Simulation summary

Task: estimate the PBEsol result for CoRb2CsO4 (space group I-4m2).
Answer: hole eff. mass (directional harmonic avg.) 1.924 m₀

Q: What does PBEsol give for PtMn2Cr (space group Fm-3m) (same cell size and shape as CrMn2Co) (remark: doubtful)?
A: The net spin moment is 1.16 μB/atom.

Q: What does PBEsol give for SnSc4Se3 (space group Cmmm) (biaxially strained by -2.25% in the (010) plane, cell otherwise fixed)?
A: The DOS within ~0.2 eV of EF is 0.452 states/eV per atom, the E_strained − E_unstrained is 15.72 meV per atom and the mean in-plane stress (negative in compression) is -5.727 GPa.

Q: What does MACE-MPA-0 (machine-learned potential) give for Ag2ZnSiSe2Te2 (space group C2)?
A: The wavenumber of the lowest-lying optical phonon at the Brillouin zone centre (negative if imaginary) is 35.94 cm⁻¹.